| formula | symmetry | system | functional | remark | result |
|---|---|---|---|---|---|
| In4Al4PAs7 | R3m | neutral Al vacancy (site 3 of 4), 48-atom cell, from the pure elements | BEEF-vdW | doubtful: it includes the strain energy of another functional's geometry | formation energy 2.53 eV |
| Cs4RhO4 | C2/m | (010) surface, 13.2 Å film | HISS | - | calculated band gap 2.79 eV |
| Mg15Rh3CuHg2 | C2/m | - | HSE06 | - | density of states within about 0.4 eV of the Fermi level 0.377 states/eV per atom; energy of mixing from Mg5RhCu and Mg5RhHg in the P4/mmm structure 4.749 meV/atom |
| Ag9In2Bi | P4/mmm, tetragonal | neutral interstitial indium (In_i), 24-atom cell, from the pure elements | rev-vdW-DF2 | doubtful: it includes the strain energy of another functional's geometry | formation energy 2.34 eV |